Task: estimate the HSE06 result for a substitutional phosphorus impurity at the oxygen site in zircon (ZrSiO₄) (remark: the host's gap may be too narrow; not checked against measurements).
Answer: acceptor ionization energy (0/−) 3.91 eV and acceptor level (0/−) below Ec 2.55 eV

Q: What does r2SCAN give for interstitial oxygen in amorphous InGaZnO₄ quenched at 3 K/ps (at a site where it rests at charge 0 as a peroxide ion, with O bonded to Ga at 2.01 Å, In at 2.19 Å, In at 2.30 Å, and O bonded to Zn at 1.96 Å, In at 2.42 Å) (remark: a learned potential made the glass; not checked against measurements, and a related check on crystals missed; a single hole may be bound too weakly; one site in one model)?
A: The correlation energy U including structural relaxation is -0.04 eV.